Relaxed structures from a DFT study of Zn on Se's site in free-standing monolayer 2H-WSe2

They can include metastable forms and reference structures, such as a clean host or a free molecule. Learned potentials proposed many of the starting structures, and made any amorphous part.

A slab (Se71W36Zn), relaxed in HSE06:
108
Lattice="19.7233 0 0 -9.8616 17.0809 0 0 0 19" pbc="T T F"
Se -0.001 1.867 7.785
Se 3.241 1.913 7.842
Se 16.481 1.912 7.842
Se -1.656 4.775 7.771
Se 1.656 4.774 7.771
Se -3.293 7.597 7.831
Se 0 7.628 7.809
Se 3.294 7.597 7.832
Se 6.573 7.578 7.848
Se 13.15 7.578 7.847
Se -4.929 10.433 7.837
Se 4.93 10.433 7.837
Se 8.215 10.416 7.837
Se 11.509 10.417 7.837
Se -1.646 10.458 7.826
Se 1.647 10.458 7.827
Se -6.565 13.266 7.826
Se -3.286 13.295 7.836
Se 0.001 13.303 7.841
Se 3.287 13.295 7.837
Se 6.566 13.266 7.826
Se 9.862 13.253 7.818
Se -8.193 16.086 7.779
Se -4.937 16.141 7.84
Se 4.938 16.141 7.842
Se 8.193 16.086 7.78
Se 6.556 1.905 7.858
Se 9.862 1.905 7.869
Se 13.168 1.905 7.859
Se 4.924 4.735 7.854
Se 8.214 4.736 7.864
Se 11.51 4.736 7.864
Se 14.8 4.735 7.854
Se 9.862 7.573 7.854
Se -1.646 16.147 7.854
Se 1.647 16.147 7.854
W -1.53 2.953 9.435
W 1.527 2.951 9.435
W 9.863 16.994 9.416
W 6.561 0.006 9.513
W 9.862 0.003 9.52
W 13.163 0.006 9.514
W 4.898 2.844 9.511
W 8.204 2.843 9.527
W 11.52 2.843 9.527
W 14.826 2.845 9.511
W -3.262 5.698 9.494
W 0 5.706 9.451
W 3.262 5.697 9.495
W 6.564 5.689 9.518
W 9.862 5.684 9.523
W 13.16 5.69 9.517
W -4.928 8.538 9.501
W 4.929 8.538 9.502
W 8.215 8.528 9.509
W 11.509 8.529 9.509
W -1.646 8.557 9.482
W 1.647 8.556 9.482
W -3.287 11.394 9.495
W 0 11.398 9.492
W 3.288 11.394 9.496
W 6.574 11.378 9.497
W 9.862 11.366 9.492
W 13.15 11.378 9.496
W -4.936 14.233 9.494
W -1.647 14.242 9.505
W 1.648 14.242 9.505
W 4.938 14.233 9.495
W 8.217 14.214 9.473
W 11.507 14.213 9.473
W -6.619 17.057 9.481
W 6.62 17.058 9.482
Se 3.161 1.908 11.115
Se 16.562 1.909 11.116
Se 0 7.602 11.129
Se 9.862 13.27 11.139
Se -8.241 16.111 11.144
Se 8.243 16.112 11.145
Zn -0.005 1.721 11.229
Se 6.539 1.897 11.181
Se 9.862 1.898 11.184
Se 13.185 1.897 11.181
Se 4.901 4.742 11.168
Se 8.208 4.742 11.184
Se 11.516 4.742 11.184
Se 14.822 4.743 11.168
Se -1.585 4.77 11.157
Se 1.584 4.769 11.157
Se -3.273 7.597 11.154
Se 3.273 7.597 11.154
Se 6.565 7.59 11.173
Se 9.862 7.587 11.175
Se 13.159 7.59 11.172
Se -4.927 10.439 11.159
Se -1.642 10.446 11.152
Se 1.643 10.446 11.153
Se 4.928 10.439 11.159
Se 8.217 10.432 11.162
Se 11.507 10.432 11.162
Se -6.581 13.281 11.151
Se -3.295 13.29 11.161
Se 0 13.29 11.161
Se 3.296 13.29 11.161
Se 6.582 13.281 11.152
Se -4.962 16.137 11.153
Se -1.654 16.134 11.174
Se 1.654 16.134 11.174
Se 4.963 16.137 11.153

A slab (Se71W36Zn), relaxed in HSE06:
108
Lattice="19.7233 0 0 -9.8616 17.0809 0 0 0 19" pbc="T T F"
Se 0 1.898 7.804
Se 3.317 1.889 7.776
Se 6.582 1.899 7.834
Se 9.863 1.899 7.845
Se 13.146 1.9 7.837
Se 16.424 1.9 7.801
Se 4.934 4.746 7.836
Se 8.22 4.745 7.844
Se 11.504 4.745 7.846
Se 14.789 4.747 7.84
Se -1.657 4.759 7.795
Se 1.65 4.773 7.777
Se -3.293 7.594 7.838
Se -0.003 7.595 7.835
Se 3.292 7.597 7.833
Se 6.576 7.593 7.844
Se 9.862 7.591 7.849
Se 13.147 7.592 7.846
Se -4.932 10.437 7.847
Se -1.645 10.44 7.839
Se 1.644 10.441 7.838
Se 4.933 10.439 7.845
Se 8.218 10.437 7.845
Se 11.505 10.436 7.846
Se -6.575 13.279 7.838
Se -3.286 13.282 7.84
Se 0 13.285 7.842
Se 3.287 13.284 7.839
Se 6.575 13.281 7.837
Se 9.862 13.281 7.84
Se -8.21 16.112 7.792
Se -4.928 16.127 7.835
Se -1.641 16.131 7.839
Se 1.643 16.132 7.839
Se 4.931 16.132 7.834
Se 8.212 16.12 7.799
W -1.652 2.864 9.439
W 1.679 2.865 9.4
W -9.849 17.062 9.435
W 3.264 0.005 9.471
W 6.576 0.003 9.496
W 9.862 -0.002 9.503
W 13.15 0.002 9.497
W 16.452 0.01 9.478
W 4.924 2.837 9.485
W 8.216 2.847 9.505
W 11.508 2.847 9.506
W 14.798 2.843 9.492
W -3.28 5.691 9.493
W -0.009 5.672 9.471
W 3.276 5.692 9.484
W 6.574 5.693 9.502
W 9.861 5.692 9.509
W 13.148 5.694 9.506
W -4.931 8.538 9.507
W -1.647 8.541 9.498
W 1.647 8.54 9.495
W 4.929 8.538 9.504
W 8.217 8.541 9.509
W 11.506 8.541 9.51
W -6.576 11.388 9.507
W -3.286 11.388 9.504
W 0 11.385 9.502
W 3.286 11.388 9.503
W 6.576 11.39 9.505
W 9.862 11.386 9.505
W -8.216 14.242 9.493
W -4.932 14.23 9.498
W -1.645 14.235 9.502
W 1.646 14.235 9.501
W 4.934 14.234 9.497
W 8.217 14.241 9.491
Se 3.245 1.894 11.133
Se 16.471 1.897 11.141
Se -1.624 4.722 11.149
Se 1.62 4.709 11.131
Se 4.919 4.738 11.148
Se 0 7.573 11.142
Se -4.947 16.141 11.142
Se 4.946 16.141 11.147
Se -8.228 16.161 11.149
Se 8.236 16.164 11.139
Zn -0.005 1.896 11.224
Se 6.562 1.898 11.158
Se 9.861 1.897 11.165
Se 13.16 1.897 11.161
Se 8.214 4.743 11.167
Se 11.507 4.743 11.169
Se 14.799 4.74 11.156
Se -3.282 7.584 11.162
Se 3.281 7.58 11.158
Se 6.57 7.589 11.167
Se 9.86 7.591 11.17
Se 13.151 7.59 11.17
Se -4.93 10.438 11.166
Se -1.642 10.435 11.164
Se 1.643 10.434 11.162
Se 4.93 10.439 11.164
Se 8.217 10.441 11.168
Se 11.505 10.441 11.17
Se -6.578 13.294 11.162
Se -3.289 13.288 11.164
Se 0.001 13.285 11.162
Se 3.291 13.288 11.162
Se 6.579 13.295 11.161
Se 9.861 13.294 11.156
Se -1.647 16.133 11.163
Se 1.648 16.133 11.163

A slab (Se71W36Zn, charge -1, net moment 1 μB), relaxed in r2SCAN+rVV10:
108
Lattice="19.7951 0 0 -9.8975 17.143 0 0 0 19" pbc="T T F"
Se 3.298 1.9 7.83
Se 16.498 1.9 7.831
Se -1.653 4.807 7.797
Se 1.654 4.807 7.797
Se 0.001 7.648 7.843
Se 9.898 13.314 7.848
Se -8.217 16.152 7.802
Se 8.218 16.151 7.802
Se 0.001 1.89 7.856
Se 6.596 1.906 7.867
Se 9.898 1.906 7.88
Se 13.2 1.905 7.867
Se 4.946 4.758 7.865
Se 8.247 4.757 7.877
Se 11.549 4.756 7.877
Se 14.85 4.758 7.865
Se -3.303 7.63 7.854
Se 3.304 7.63 7.854
Se 6.598 7.613 7.869
Se 9.898 7.609 7.875
Se 13.198 7.613 7.869
Se -4.946 10.474 7.864
Se -1.65 10.491 7.857
Se 1.651 10.491 7.857
Se 4.947 10.474 7.865
Se 8.245 10.464 7.864
Se 11.55 10.464 7.863
Se -6.588 13.317 7.851
Se -3.294 13.337 7.861
Se 0.001 13.343 7.866
Se 3.296 13.337 7.861
Se 6.588 13.317 7.851
Se -4.946 16.19 7.859
Se -1.647 16.195 7.869
Se 1.649 16.195 7.87
Se 4.947 16.19 7.859
W 9.898 17.044 9.446
W 6.597 0.002 9.53
W 9.898 -0.001 9.539
W 13.2 0.001 9.53
W 4.933 2.847 9.519
W 14.863 2.847 9.519
W -1.644 2.931 9.455
W 1.644 2.932 9.455
W 8.241 2.853 9.541
W 11.555 2.853 9.541
W -3.28 5.722 9.512
W 0.001 5.728 9.488
W 3.281 5.722 9.512
W 6.593 5.711 9.534
W 9.898 5.707 9.542
W 13.203 5.712 9.534
W -4.946 8.571 9.529
W -1.651 8.585 9.516
W 1.652 8.585 9.516
W 4.946 8.571 9.529
W 8.245 8.565 9.535
W 11.551 8.565 9.534
W -6.596 11.424 9.526
W -3.297 11.434 9.527
W 0.001 11.435 9.526
W 3.298 11.434 9.527
W 6.597 11.424 9.527
W 9.898 11.416 9.522
W -8.238 14.276 9.501
W -4.948 14.281 9.521
W -1.651 14.289 9.531
W 1.652 14.289 9.532
W 4.949 14.281 9.521
W 8.239 14.276 9.501
W -6.624 17.129 9.501
W 6.625 17.128 9.502
Zn 0 1.826 11.102
Se 3.226 1.908 11.156
Se 6.575 1.903 11.197
Se 9.898 1.903 11.203
Se 13.221 1.903 11.197
Se 16.571 1.907 11.157
Se -1.612 4.762 11.175
Se 1.613 4.762 11.175
Se 4.925 4.755 11.181
Se 8.24 4.759 11.203
Se 11.556 4.759 11.203
Se 14.871 4.755 11.181
Se -3.288 7.618 11.185
Se 0 7.623 11.167
Se 3.289 7.617 11.185
Se 6.591 7.615 11.198
Se 9.898 7.616 11.2
Se 13.205 7.616 11.198
Se -4.946 10.477 11.191
Se -1.648 10.48 11.189
Se 1.649 10.48 11.189
Se 4.946 10.477 11.192
Se 8.248 10.475 11.193
Se 11.548 10.475 11.192
Se -6.602 13.336 11.184
Se -3.303 13.337 11.193
Se 0.001 13.336 11.194
Se 3.304 13.337 11.193
Se 6.603 13.335 11.184
Se 9.898 13.333 11.167
Se -8.268 16.192 11.169
Se -4.969 16.195 11.175
Se -1.655 16.192 11.199
Se 1.656 16.192 11.199
Se 4.97 16.195 11.176
Se 8.27 16.192 11.17

A slab (Se71W36Zn, charge -1, net moment 3 μB), relaxed in r2SCAN+rVV10:
108
Lattice="19.7951 0 0 -9.8975 17.143 0 0 0 19" pbc="T T F"
Se 0.001 1.904 7.638
Se 3.314 1.903 7.691
Se 6.604 1.904 7.749
Se 13.193 1.904 7.749
Se 16.483 1.903 7.691
Se -1.655 4.774 7.691
Se 1.656 4.774 7.691
Se 4.952 4.763 7.745
Se 14.844 4.763 7.746
Se -3.301 7.623 7.748
Se 0 7.624 7.74
Se 3.302 7.622 7.748
Se -6.595 13.329 7.749
Se 6.596 13.329 7.748
Se 9.899 13.33 7.745
Se -8.239 16.179 7.691
Se -4.943 16.188 7.741
Se 4.945 16.187 7.741
Se 8.24 16.179 7.691
Se 9.898 1.904 7.763
Se 8.25 4.761 7.763
Se 11.547 4.761 7.763
Se 6.599 7.62 7.763
Se 9.898 7.619 7.768
Se 13.197 7.62 7.763
Se -4.948 10.476 7.762
Se -1.649 10.479 7.756
Se 1.65 10.479 7.756
Se 4.949 10.476 7.762
Se 8.248 10.475 7.762
Se 11.549 10.475 7.763
Se -3.296 13.331 7.756
Se 0 13.333 7.761
Se 3.297 13.331 7.756
Se -1.646 16.189 7.757
Se 1.647 16.189 7.756
W 0 0.029 9.312
W -1.622 2.841 9.312
W 1.624 2.842 9.312
W 3.279 0.013 9.376
W 6.596 0 9.412
W 13.2 0 9.412
W 16.518 0.011 9.375
W 14.862 2.849 9.395
W 4.934 2.85 9.395
W 8.244 2.854 9.424
W 11.553 2.854 9.424
W -3.285 5.705 9.395
W 0 5.689 9.375
W 3.286 5.704 9.395
W 6.595 5.711 9.421
W 9.898 5.712 9.43
W 13.201 5.712 9.421
W -4.944 8.568 9.424
W -1.648 8.568 9.412
W 1.649 8.568 9.411
W 4.945 8.568 9.423
W 8.247 8.572 9.43
W 11.549 8.572 9.43
W -6.598 11.433 9.424
W -3.297 11.429 9.424
W 0.001 11.427 9.423
W 3.298 11.429 9.423
W 6.599 11.433 9.423
W 9.898 11.433 9.421
W -8.249 14.302 9.395
W -4.95 14.288 9.412
W -1.65 14.286 9.423
W 1.651 14.286 9.423
W 4.951 14.288 9.412
W 8.25 14.302 9.395
W 0.001 17.141 9.424
Se 3.225 1.908 11.037
Se 16.572 1.907 11.037
Se -1.614 4.696 11.037
Se 1.615 4.696 11.036
Se -8.288 16.254 11.036
Se 8.288 16.253 11.037
Se 6.574 1.904 11.076
Se 9.898 1.903 11.088
Se 13.223 1.903 11.076
Se 4.927 4.749 11.066
Se 14.869 4.749 11.066
Se 8.241 4.758 11.09
Se 11.555 4.758 11.09
Se -3.285 7.598 11.075
Se 0.001 7.586 11.058
Se 3.287 7.597 11.075
Se 6.592 7.614 11.089
Se 9.898 7.619 11.094
Se 13.204 7.614 11.09
Se -4.947 10.476 11.088
Se -1.647 10.467 11.085
Se 1.649 10.467 11.084
Se 4.948 10.476 11.087
Se 8.249 10.484 11.089
Se 11.547 10.484 11.089
Se -3.305 13.338 11.085
Se 0.001 13.333 11.087
Se 3.306 13.338 11.084
Se -6.61 13.355 11.076
Se 6.611 13.355 11.075
Se 9.898 13.359 11.066
Se -4.976 16.206 11.059
Se -1.657 16.193 11.085
Se 1.658 16.193 11.085
Se 4.978 16.206 11.059
Zn 0.003 1.903 11.362

A slab (Se71W36Zn, charge -1, net moment 1 μB), relaxed in HSE06:
108
Lattice="19.7233 0 0 -9.8616 17.0809 0 0 0 19" pbc="T T F"
Se 3.285 1.893 7.836
Se 16.438 1.893 7.836
Se -1.647 4.789 7.804
Se 1.648 4.79 7.804
Se 0 7.62 7.846
Se -8.189 16.093 7.81
Se 8.189 16.093 7.809
Se 0 1.884 7.859
Se 6.571 1.899 7.868
Se 9.862 1.899 7.88
Se 13.153 1.899 7.869
Se 4.927 4.741 7.868
Se 8.217 4.74 7.877
Se 11.507 4.74 7.877
Se 14.797 4.741 7.868
Se -3.29 7.602 7.858
Se 3.291 7.602 7.857
Se 6.573 7.586 7.87
Se 9.862 7.582 7.875
Se 13.151 7.586 7.87
Se -4.928 10.436 7.867
Se 4.929 10.436 7.867
Se 8.215 10.426 7.866
Se 11.508 10.426 7.866
Se -1.644 10.453 7.86
Se 1.645 10.453 7.86
Se -6.565 13.269 7.855
Se -3.284 13.289 7.864
Se 0 13.294 7.868
Se 3.284 13.289 7.864
Se 6.565 13.269 7.855
Se 9.862 13.265 7.853
Se -4.931 16.133 7.864
Se -1.643 16.137 7.871
Se 1.643 16.137 7.871
Se 4.931 16.132 7.864
W 9.861 16.987 9.449
W 6.572 0.002 9.528
W 9.862 -0.001 9.536
W 13.152 0.002 9.529
W 4.916 2.838 9.518
W 8.211 2.843 9.538
W 11.513 2.843 9.538
W 14.808 2.838 9.519
W -1.636 2.917 9.457
W 1.636 2.919 9.457
W -3.27 5.702 9.513
W 0.001 5.71 9.489
W 3.271 5.702 9.512
W 6.569 5.691 9.531
W 9.862 5.687 9.538
W 13.155 5.691 9.532
W -4.928 8.54 9.528
W 4.929 8.54 9.527
W 8.215 8.534 9.532
W 11.508 8.534 9.532
W -1.645 8.554 9.516
W 1.646 8.555 9.515
W -6.573 11.382 9.526
W -3.285 11.393 9.526
W 0 11.394 9.525
W 3.286 11.393 9.526
W 6.573 11.382 9.525
W 9.862 11.374 9.521
W -8.209 14.223 9.503
W -4.931 14.229 9.521
W -1.645 14.238 9.53
W 1.645 14.238 9.53
W 4.931 14.229 9.521
W 8.209 14.222 9.503
W -6.601 17.067 9.503
W 6.601 17.067 9.503
Zn 0.002 1.819 11.151
Se 3.218 1.902 11.155
Se 6.552 1.897 11.192
Se 9.862 1.897 11.196
Se 13.171 1.896 11.192
Se 16.506 1.901 11.155
Se -1.607 4.747 11.172
Se 1.608 4.748 11.172
Se 4.909 4.739 11.177
Se 8.211 4.742 11.196
Se 11.513 4.742 11.196
Se 14.815 4.739 11.177
Se -3.277 7.591 11.181
Se 0 7.597 11.164
Se 3.278 7.591 11.181
Se 6.568 7.588 11.192
Se 9.862 7.588 11.194
Se 13.156 7.588 11.192
Se -4.928 10.439 11.187
Se -1.642 10.443 11.185
Se 1.643 10.443 11.185
Se 4.928 10.439 11.187
Se 8.218 10.435 11.188
Se 11.506 10.436 11.188
Se -6.578 13.286 11.181
Se -3.291 13.289 11.188
Se 0 13.289 11.189
Se 3.291 13.289 11.188
Se 6.578 13.286 11.181
Se 9.862 13.282 11.165
Se -8.239 16.13 11.169
Se -4.951 16.137 11.172
Se -1.65 16.134 11.193
Se 1.65 16.134 11.193
Se 4.951 16.136 11.172
Se 8.238 16.129 11.169

A slab (Se71W36Zn, charge -1, net moment 3 μB), relaxed in HSE06:
108
Lattice="19.7233 0 0 -9.8616 17.0809 0 0 0 19" pbc="T T F"
Se 0 1.898 7.609
Se 3.302 1.896 7.655
Se 6.578 1.898 7.708
Se 9.861 1.898 7.72
Se 13.145 1.898 7.707
Se 16.422 1.896 7.654
Se 4.933 4.746 7.706
Se 8.219 4.744 7.721
Se 11.504 4.744 7.72
Se 14.79 4.746 7.705
Se -1.649 4.758 7.654
Se 1.649 4.758 7.654
Se -3.289 7.595 7.707
Se 0 7.596 7.7
Se 3.29 7.595 7.708
Se 6.575 7.592 7.721
Se 9.862 7.591 7.726
Se 13.148 7.593 7.72
Se -4.931 10.438 7.72
Se -1.644 10.441 7.714
Se 1.644 10.441 7.714
Se 4.931 10.438 7.72
Se 8.217 10.437 7.721
Se 11.506 10.437 7.721
Se -6.572 13.282 7.708
Se -3.285 13.284 7.714
Se 0 13.285 7.717
Se 3.285 13.284 7.714
Se 6.573 13.282 7.708
Se 9.862 13.283 7.706
Se -8.208 16.121 7.655
Se -4.927 16.13 7.702
Se -1.641 16.131 7.714
Se 1.641 16.131 7.714
Se 4.927 16.129 7.7
Se 8.21 16.12 7.654
W 0.001 0.023 9.272
W 3.269 0.011 9.336
W 16.455 0.01 9.334
W -1.623 2.835 9.272
W 1.623 2.836 9.272
W 0 5.672 9.335
W 6.572 0.001 9.368
W 13.151 0.001 9.367
W 4.917 2.841 9.354
W 8.214 2.845 9.379
W 11.509 2.845 9.378
W 14.806 2.84 9.352
W -3.275 5.685 9.352
W 3.275 5.685 9.353
W 6.571 5.692 9.377
W 9.862 5.692 9.384
W 13.153 5.692 9.376
W -4.927 8.538 9.378
W -1.643 8.538 9.367
W 1.643 8.538 9.367
W 4.927 8.538 9.378
W 8.217 8.541 9.384
W 11.507 8.541 9.384
W -6.574 11.392 9.378
W -3.285 11.388 9.378
W 0 11.386 9.376
W 3.286 11.388 9.378
W 6.575 11.392 9.378
W 9.862 11.391 9.376
W -8.219 14.249 9.353
W -4.932 14.235 9.368
W -1.644 14.235 9.377
W 1.645 14.235 9.376
W 4.933 14.236 9.367
W 8.219 14.249 9.353
W 0 17.079 9.378
Se 3.218 1.901 10.994
Se 6.552 1.897 11.028
Se 9.862 1.896 11.038
Se 13.172 1.897 11.027
Se 16.504 1.9 10.993
Se -1.612 4.685 10.993
Se 1.611 4.685 10.994
Se 4.91 4.733 11.02
Se 8.212 4.741 11.041
Se 11.512 4.741 11.04
Se 14.813 4.733 11.019
Se -3.275 7.572 11.027
Se 0 7.562 11.012
Se 3.275 7.573 11.028
Se 6.568 7.588 11.04
Se 9.862 7.591 11.044
Se 13.156 7.587 11.04
Se -4.929 10.439 11.038
Se -1.642 10.431 11.035
Se 1.642 10.431 11.035
Se 4.93 10.439 11.038
Se 8.218 10.446 11.041
Se 11.505 10.446 11.04
Se -6.585 13.305 11.028
Se -3.292 13.29 11.035
Se 0 13.285 11.037
Se 3.293 13.29 11.035
Se 6.585 13.305 11.028
Se 9.862 13.308 11.02
Se -4.956 16.146 11.013
Se -1.65 16.134 11.035
Se 1.651 16.134 11.035
Se 4.956 16.147 11.012
Se -8.254 16.19 10.994
Se 8.254 16.19 10.994
Zn 0 1.899 11.391

A slab (Se71W36Zn, charge -2), relaxed in r2SCAN+rVV10:
108
Lattice="19.7951 0 0 -9.8975 17.143 0 0 0 19" pbc="T T F"
Se 3.337 1.886 7.809
Se 16.461 1.886 7.81
Se -1.652 4.803 7.809
Se 1.652 4.802 7.81
Se 0 7.635 7.846
Se -8.214 16.169 7.811
Se -4.935 16.182 7.846
Se 4.935 16.182 7.846
Se 8.214 16.167 7.809
Se 0.001 1.904 7.888
Se 6.61 1.901 7.851
Se 9.898 1.903 7.863
Se 13.187 1.901 7.851
Se 4.949 4.762 7.855
Se 8.249 4.76 7.863
Se 11.547 4.761 7.863
Se 14.846 4.762 7.855
Se -3.301 7.63 7.851
Se 3.302 7.63 7.851
Se 6.598 7.62 7.864
Se 9.898 7.619 7.869
Se 13.198 7.62 7.864
Se -4.947 10.477 7.863
Se -1.649 10.483 7.856
Se 1.65 10.483 7.855
Se 4.948 10.477 7.863
Se 8.247 10.476 7.864
Se 11.549 10.476 7.864
Se -6.59 13.326 7.852
Se -3.293 13.33 7.856
Se 0 13.333 7.859
Se 3.293 13.33 7.855
Se 6.59 13.325 7.851
Se 9.898 13.333 7.855
Se -1.643 16.187 7.855
Se 1.644 16.186 7.855
W 4.953 2.84 9.505
W 14.844 2.84 9.504
W 1.722 2.896 9.456
W 8.248 2.853 9.525
W 11.548 2.853 9.525
W 18.076 2.9 9.456
W -3.286 5.725 9.505
W -0.001 5.724 9.495
W 3.287 5.725 9.505
W 6.598 5.713 9.522
W 9.898 5.711 9.529
W 13.198 5.714 9.522
W -4.945 8.573 9.526
W -1.65 8.582 9.516
W 1.651 8.581 9.516
W 4.945 8.573 9.526
W 8.246 8.573 9.529
W 11.55 8.573 9.529
W -6.595 11.431 9.526
W -3.294 11.431 9.525
W 0 11.431 9.523
W 3.295 11.431 9.524
W 6.595 11.43 9.526
W 9.898 11.43 9.523
W -8.231 14.291 9.505
W -4.94 14.28 9.517
W -1.647 14.285 9.523
W 1.648 14.284 9.522
W 4.941 14.28 9.516
W 8.232 14.291 9.505
W -6.589 17.139 9.495
W -3.29 17.138 9.516
W 0 17.138 9.524
W 3.29 17.138 9.516
W 6.591 17.137 9.495
W 9.896 17.06 9.456
Zn 0 1.905 11.03
Se 3.269 1.899 11.167
Se 6.59 1.899 11.183
Se 9.898 1.901 11.189
Se 13.206 1.899 11.183
Se 16.529 1.899 11.165
Se -1.629 4.737 11.167
Se 1.629 4.737 11.165
Se 4.933 4.752 11.167
Se 8.243 4.758 11.189
Se 11.553 4.758 11.189
Se 14.863 4.752 11.167
Se -3.289 7.614 11.183
Se 0 7.615 11.17
Se 3.29 7.614 11.183
Se 6.593 7.616 11.189
Se 9.898 7.619 11.191
Se 13.203 7.616 11.19
Se -4.945 10.478 11.189
Se -1.647 10.476 11.188
Se 1.648 10.476 11.188
Se 4.946 10.478 11.189
Se 8.248 10.482 11.19
Se 11.548 10.482 11.19
Se -6.598 13.344 11.184
Se -3.297 13.335 11.188
Se 0 13.333 11.187
Se 3.298 13.335 11.188
Se 6.598 13.344 11.183
Se 9.898 13.352 11.167
Se -8.259 16.221 11.166
Se -4.952 16.193 11.17
Se -1.65 16.189 11.188
Se 1.651 16.189 11.188
Se 4.953 16.192 11.169
Se 8.259 16.219 11.167

A slab (Se71W36Zn, charge -2, net moment 2 μB), relaxed in r2SCAN+rVV10:
108
Lattice="19.7951 0 0 -9.8975 17.143 0 0 0 19" pbc="T T F"
Se -0.005 1.89 7.703
Se -1.654 4.8 7.728
Se 1.645 4.783 7.741
Se -8.221 16.154 7.721
Se 8.234 16.166 7.729
Se 3.284 1.901 7.76
Se 6.591 1.902 7.798
Se 9.897 1.905 7.811
Se 13.202 1.904 7.796
Se 16.507 1.907 7.755
Se 4.939 4.754 7.797
Se 8.243 4.755 7.813
Se 11.547 4.757 7.811
Se 14.85 4.76 7.792
Se -3.3 7.63 7.789
Se 0 7.644 7.774
Se 3.297 7.623 7.792
Se 6.593 7.612 7.808
Se 9.896 7.611 7.812
Se 13.199 7.615 7.805
Se -4.946 10.475 7.8
Se -1.648 10.49 7.793
Se 1.651 10.489 7.795
Se 4.947 10.474 7.803
Se 8.244 10.466 7.802
Se 11.55 10.467 7.8
Se -6.588 13.321 7.785
Se -3.292 13.335 7.795
Se 0.003 13.341 7.801
Se 3.298 13.337 7.797
Se 6.593 13.324 7.786
Se 9.899 13.318 7.777
Se -4.943 16.189 7.783
Se -1.645 16.193 7.802
Se 1.651 16.194 7.802
Se 4.953 16.194 7.786
W -9.875 17.115 9.344
W 4.924 2.843 9.447
W 14.869 2.85 9.441
W -1.588 2.906 9.369
W 1.574 2.873 9.382
W -3.281 5.717 9.439
W -0.01 5.723 9.417
W 3.275 5.711 9.444
W -1.647 8.583 9.45
W -8.242 14.287 9.428
W 8.249 14.29 9.428
W -6.629 17.124 9.421
W 6.635 17.14 9.423
W 13.205 0 9.458
W 8.239 2.849 9.472
W 11.555 2.851 9.471
W 6.586 5.707 9.468
W 9.896 5.707 9.476
W 13.205 5.71 9.465
W -4.944 8.572 9.464
W 1.647 8.581 9.452
W 4.941 8.57 9.466
W 8.243 8.566 9.471
W 11.55 8.567 9.47
W -6.596 11.427 9.461
W -3.296 11.434 9.462
W 0.001 11.436 9.462
W 3.299 11.435 9.464
W 6.597 11.429 9.462
W 9.898 11.423 9.456
W -4.946 14.285 9.451
W -1.648 14.288 9.465
W 1.653 14.289 9.466
W 4.952 14.289 9.452
W -3.303 17.14 9.459
W 0.002 17.141 9.47
Se 3.195 1.901 11.077
Se 6.566 1.899 11.125
Se 9.898 1.902 11.134
Se 13.231 1.902 11.123
Se 16.602 1.919 11.072
Se -1.606 4.73 11.099
Se 1.594 4.721 11.095
Se 4.913 4.744 11.114
Se 14.877 4.749 11.109
Se 8.236 4.755 11.135
Se 11.557 4.756 11.133
Se -3.284 7.609 11.116
Se -0.002 7.61 11.102
Se 3.281 7.606 11.119
Se 6.586 7.612 11.132
Se 9.897 7.616 11.135
Se 13.206 7.614 11.13
Se -4.946 10.478 11.126
Se -1.647 10.478 11.124
Se 1.649 10.478 11.125
Se 4.947 10.478 11.128
Se 8.248 10.48 11.127
Se 11.548 10.48 11.126
Se -6.606 13.348 11.113
Se -3.304 13.34 11.125
Se 0.002 13.337 11.129
Se 3.309 13.342 11.126
Se 9.899 13.348 11.097
Se 6.612 13.352 11.113
Se -8.288 16.227 11.088
Se -4.978 16.2 11.103
Se -1.656 16.192 11.13
Se 1.662 16.194 11.13
Se 4.987 16.207 11.103
Se 8.306 16.236 11.079
Zn -0.02 1.842 11.297
